{"formula": "CaCu2Ga8", "sg": "I4/mmm", "xc": "r2SCAN", "root-mean-square Fermi velocity [10⁵ m/s]": 9.24, "plasma frequency along a [eV]": 6.30, "plasma frequency along b [eV]": 6.30, "plasma frequency along c [eV]": 4.17}
{"formula": "orthorhombic LiMg4MnTi18N24", "sg": "Immm", "xc": "r2SCAN", "formation energy [eV per atom]": -1.73}